Simulation summary

Q: What does r²SCAN give for F6 In1 Mn1 (R-3m)?
A: The magnetic moment is 0.27 μB/atom.

Task: estimate the HSE result for CsCl-type UAs.
Answer: magnetic moment 1.48 μB/atom

Q: What does GGA-PBEsol give for Cr7 Ga3 (C2/m) (remark: doubtful)?
A: The magnetic moment is 0.25 μB/atom.

Task: estimate the GGA-PBEsol result for Al1 Mn1 Ru1 Ti1 (F-43m) (up-up-down-down magnetic structure).
Answer: magnetic moment 0.00 μB/atom

Task: estimate the GGA-PBEsol result for Co1 Fe6 Ge1 (P4/mmm).
Answer: magnetic moment 1.87 μB/atom

Q: What does PBEsol+U+SOC give for Ag2 Eu1 Ga2 (I4/mmm)?
A: The magnetic moment is 1.44 μB/atom.

Task: estimate the BEEF-vdW result for Cr1 N4 Ru2 Ta1 (R3m).
Answer: magnetic moment 0.38 μB/atom

Task: estimate the r²SCAN result for Ba2 Cr1 O6 U1 (P4/mmm) (P4/mmm ordered phase, 67% dissimilar pairs).
Answer: magnetic moment 0.40 μB/atom

Q: What does GGA-PBEsol give for Al1 Cr4 Cu1 Se8 (F-43m)?
A: The magnetic moment is 0.85 μB/atom.

Q: What does GGA-PBEsol give for Fe2 O4 Zn1 (I41/amd)?
A: The magnetic moment is 0.00 μB/atom.

Task: estimate the LDA (VWN) result for Fe2 Mn5 Pt3 (P4/mmm).
Answer: magnetic moment 1.79 μB/atom

Q: What does GGA-PBEsol give for Al2 Co3 Ni1 (Cm)?
A: The magnetic moment is 0.41 μB/atom.

Task: estimate the PBEsol+U result for Hf1 Mn2 O9 Pb3 (P-3m1).
Answer: magnetic moment 0.00 μB/atom

Q: What does GGA-PBEsol give for CrCoCuIn (P4/nmm)?
A: The magnetic moment is 0.85 μB/atom.

Q: What does r²SCAN give for Co1 O6 Ti2 V1 (R3)?
A: The magnetic moment is 0.00 μB/atom.

Q: What does GGA-PBEsol give for beta-Mn2V2O7 (C2/m) ((001) plane strained biaxially by -0.8%) (remark: doubtful: it relaxed to a cell whose proportions differ from the given one's by over 8%)?
A: The magnetic moment is 0.91 μB/atom.

Q: What does HSE give for Co1 Mn2 O6 Ti1 (R3)?
A: The magnetic moment is 0.50 μB/atom.

Q: What does PBEsol+SOC give for PuCo2 (Fd-3m) (remark: doubtful: the run may have ended in a false, metastable or unconverged electronic or spin state)?
A: The magnetic moment is 0.00 μB/atom.

Task: estimate the LAK result for Cr1 Cs1 O6 S1 (P312).
Answer: magnetic moment 0.11 μB/atom

Q: What does GGA-PBEsol give for CrPt (Pmma) (-1% biaxial strain in the (001) plane)?
A: The magnetic moment is 0.00 μB/atom.

Task: estimate the AM05 result for SrCuTiH6 (F-43m).
Answer: magnetic moment 0.12 μB/atom

Task: estimate the GGA-PBEsol result for CoCu3 (Pm-3m).
Answer: magnetic moment 0.31 μB/atom

Q: What does HSE give for C4 Cr2 Hf3 N1 (R3m)?
A: The magnetic moment is 0.48 μB/atom.

Q: What does WC give for Ba1 Mn1 O6 W1 (P312)?
A: The magnetic moment is 0.33 μB/atom.

Q: What does HSE give for D019 Fe3Ga (parallel spin configuration)?
A: The magnetic moment is 1.99 μB/atom.

Q: What does LDA give for U2PdC2 (I4/mmm)?
A: The magnetic moment is 0.45 μB/atom.

Task: estimate the mBEEF result for Cu7 W1 (Fm-3m) (fixed WRh7 cell) (remark: doubtful).
Answer: magnetic moment 0.34 μB/atom

Task: estimate the GGA-PBEsol result for Cd2 Mn1 O3 (P-3m1).
Answer: magnetic moment 0.81 μB/atom

Q: What does r²SCAN give for As1 B1 Mn1 O1 (Pmc21) (P = 12 GPa)?
A: The magnetic moment is 0.00 μB/atom.

Task: estimate the GGA-PBEsol result for Ag1 Co1 Ni1 Rh1 (Cmm2) (fixed RuRhNiAg cell).
Answer: magnetic moment 0.78 μB/atom

Q: What does r²SCAN give for Co1 Cu3 Mn2 Pt2 (Amm2)?
A: The magnetic moment is 1.33 μB/atom.

Q: What does MS0 give for VSn2S3Te2Se (Cm)?
A: The magnetic moment is 0.14 μB/atom.